Simulation summary

- Lu3AlO6 (Cmc21), +2.4% biaxial strain in the (100) plane: r2SCAN total energy per atom referenced to zero strain 13.90 meV per atom, direction-averaged in-plane stress σip (positive for tension) 7.924 GPa
- triclinic I2 S2 Zr1 (P-1), +1% biaxial strain in the (001) plane: rev-vdW-DF2 total energy per atom referenced to zero strain 1.062 meV per atom, direction-averaged in-plane stress σip (positive for tension) 0.600 GPa
- tetragonal Co5 Fe2 Ni1 (I4/mmm), -3% uniaxial strain along [001], other dimensions held: LDA total energy per atom referenced to zero strain 9.781 meV per atom, uniaxial tensile stress (negative in compression) -9.702 GPa
- hexagonal Ag1 Cu7 (P-6m2), +0.75% biaxial strain in the (10-10) plane: GFN1-xTB (tight binding) total energy per atom referenced to zero strain 0.417 meV per atom, direction-averaged in-plane stress σip (positive for tension) 0.680 GPa
- monoclinic ordered In0.8Al0.1Ga0.1P0.6Sb0.4 (C2), +1.5% shear strain between [100] and [010]: PBEsol total energy per atom referenced to zero strain 0.670 meV per atom, σ_shear 0.517 GPa
- cubic Ni1 Pt3 Si8 (Pm-3m), +1.2% biaxial strain in the (110) plane: PET-OMAD-S (machine-learned potential) total energy per atom referenced to zero strain 1.577 meV per atom, direction-averaged in-plane stress σip (positive for tension) 1.555 GPa
- tetragonal Cu1 Rh4 Sc5 (P4/mmm), +4.5% shear strain between [100] and [001]: MACE-MPA-0 (machine-learned potential) total energy per atom referenced to zero strain 5.325 meV per atom, σ_shear 2.247 GPa
- monoclinic arsenic triselenide (C2/m), -2% uniaxial strain along [010]: r2SCAN+D3(BJ) total energy per atom referenced to zero strain 2.953 meV per atom, uniaxial tensile stress (negative in compression) -1.970 GPa
- monoclinic C3 Lu2 Mo2 (C2/m), -1.5% biaxial strain in the (001) plane: PET-OMat-S (machine-learned potential) total energy per atom referenced to zero strain 7.037 meV per atom, direction-averaged in-plane stress σip (positive for tension) -5.328 GPa
- cubic N12 P6 S1 Zn4 (I-43m), -4.5% uniaxial strain along [111]: PET-OMAD-S+D3(BJ) (machine-learned potential) total energy per atom referenced to zero strain 17.29 meV per atom, uniaxial tensile stress (negative in compression) -10.06 GPa
- cubic Pu1 Rh3 (Pm-3m), +1% biaxial strain in the (110) plane: PET-OMat-S (machine-learned potential) total energy per atom referenced to zero strain 2.743 meV per atom, direction-averaged in-plane stress σip (positive for tension) 2.696 GPa
- monoclinic Co1 Si2 Zr2 (C2/m), +1.5% uniaxial strain along [001]: SevenNet-0 (machine-learned potential) total energy per atom referenced to zero strain 1.519 meV per atom, uniaxial tensile stress (negative in compression) 1.997 GPa
- monoclinic ordered Si2.5Sn1.5C (Cm), +2% uniaxial strain along [010], other dimensions held: r2SCAN (remark: doubtful: the k-mesh, or the interpolation on it, may be too coarse) total energy per atom referenced to zero strain 2.239 meV per atom, uniaxial tensile stress (negative in compression) 1.419 GPa
- rhombohedral F6 Rb3 Sb1 (R3), +2% biaxial strain in the (0001) plane: PBEsol total energy per atom referenced to zero strain 2.418 meV per atom, direction-averaged in-plane stress σip (positive for tension) 1.114 GPa
- α-Bi2SeO5 (Aem2), +1.8% shear strain between [001] and [100]: MACE-MPA-0+D3(BJ) (machine-learned potential) total energy per atom referenced to zero strain 0.457 meV per atom, σ_shear 0.505 GPa
- Pu2O2S (P-3m1), +0.8% uniaxial strain along [0001]: MACE-MPA-0 (machine-learned potential) total energy per atom referenced to zero strain 0.511 meV per atom, uniaxial tensile stress (negative in compression) 1.186 GPa
- L12 Fe3Ga (Pm-3m), -2.25% uniaxial strain along [111], other dimensions held: PET-OMat-S (machine-learned potential) total energy per atom referenced to zero strain 5.745 meV per atom, uniaxial tensile stress (negative in compression) -6.944 GPa
- Sr2Ta2O7 (Cmc21), +0.75% uniaxial strain along [010]: PBEsol total energy per atom referenced to zero strain 0.267 meV per atom, uniaxial tensile stress (negative in compression) 1.162 GPa
- orthorhombic Hf1 Pb1 Rh1 (Pnma), +1.5% uniaxial strain along [100]: MACE-MPA-0 (machine-learned potential) total energy per atom referenced to zero strain 1.063 meV per atom, uniaxial tensile stress (negative in compression) 1.133 GPa
- chalcopyrite silver indium sulfide (I-42d), -1% uniaxial strain along [110]: PBEsol total energy per atom referenced to zero strain 0.398 meV per atom, uniaxial tensile stress (negative in compression) -0.480 GPa
- monoclinic Ag1 Co1 Ni1 Sb4 (C2/m), +1% biaxial strain in the (010) plane: PET-OMat-S (machine-learned potential) total energy per atom referenced to zero strain 1.390 meV per atom, direction-averaged in-plane stress σip (positive for tension) 1.031 GPa
- tetragonal Ba2 Cu1 O6 Os1 (I4/m), -4.5% biaxial strain in the (001) plane: PBEsol (remark: doubtful) total energy per atom referenced to zero strain 19.62 meV per atom
- tetragonal Cu1 Pd2 Zr1 (I4/mmm), -4.5% biaxial strain in the (110) plane, other dimensions held: EAM (force field) (remark: doubtful: it relaxed to a cell whose proportions differ from the given one's by over 8%) total energy per atom referenced to zero strain 83.89 meV per atom, direction-averaged in-plane stress σip (positive for tension) -21.05 GPa
- tetragonal Cs1 O4 Rb2 Re1 (I-4), -2.4% uniaxial strain along [110]: PBEsol total energy per atom referenced to zero strain 1.287 meV per atom, uniaxial tensile stress (negative in compression) -0.782 GPa